Task: estimate the HSE06 result for the S_O-Ta_Hf associate in monoclinic HfO2 in #14 (charge 0, spin 1/2, on the O site with 3 Hf at a mean 2.08 Å, about C1 symmetry, nucleus: Ta with 6 O at 2.08 to 2.21 Å and 1 S at 2.32 Å, part of the defect and with the most spin) (remark: transition-metal guests' couplings missed their lab check; much of the isotropic part may be the PAW potential's error; the PAW potential made test molecules' isotropic parts too large; the orbital term is left out, and may be large; the isotropic part lacks core polarization; in a test radical the isotropic part was over 25% off the all-electron value).
Answer: principal ¹⁸¹Ta hyperfine value (smallest in size) -300 MHz, principal ¹⁸¹Ta hyperfine value (middle in size) -388 MHz and principal ¹⁸¹Ta hyperfine value (largest in size) -517 MHz